Computed values

Q: What does EAM (force field) give for CoNi2Al2 (Imm2, no. 44) (remark: doubtful: it relaxed to a cell whose proportions differ from the given one's by over 8%)?
A: The volume is 13.2 Å³/atom.